Simulation summary

When a polar orthorhombic Hf0.5Zr0.5O2(111) thin film (space group Pca2_1) with iridium (111) top and bottom electrodes shorted together (6 cation planes thick, ordered alloy, fcc Ir strained to fit the film, abrupt single-domain model, polarization counted from cubic fluorite, with 1/2 O added for each outermost cation at its top interface, polarized away from the top interface, at the interface that the polarization points toward) is calculated with r2SCAN+rVV10 (remark: not checked against measurements), the areal density of Hf(film)–Ir(electrode) contacts is 13.3 per nm², the minimum distance between Hf in the film and Ir in the electrode is 2.95 angstrom and the average Hf(film)–Ir(electrode) bond length is 3.30 angstrom.
We ran r2SCAN+rVV10 on a shorted FeCAP made of (001)-oriented Pca21 Hf0.5Zr0.5O2 and (100)-oriented, oxygen-terminated IrO2 electrodes (8 cation planes thick, ordered alloy, rutile IrO2 strained to fit the film, abrupt single-domain model, polarization counted from cubic fluorite, with 1 O added for each outermost cation at its top interface, polarized toward the top interface, at the interface that the polarization points away from) (remark: not checked against measurements) and found that its areal density of Hf(film)–Ir(electrode) contacts is 6.3 per nm², its minimum distance between Hf in the film and Ir in the electrode is 3.11 angstrom and its average Hf(film)–Ir(electrode) bond length is 3.31 angstrom.